Crystal  System  Theory  Remark  out-of-plane IR intensity per cell [km/mol]
hydroxylated α-cristobalite SiO$_2$(101) (single silanols, 4.9 OH/nm²)  band of the bend of OH bonded to Si (mixed with the Si-O stretch of OH bonded to Si; motion of the slab's own bonds; the lower in wavenumber of 2 such; one mode per cell) at the reacting site after the step O-SiMe3* + Sn(NMe2)4 → O-Sn(NMe2)3* + SiMe3(NMe2) (earlier: SiMe3(NMe2) binds at O-H and loses NMe2 as HNMe2), in-plane cell area of 1.6 nm²  rev-vdW-DF2  not checked against measurements; the product may have lower forms  11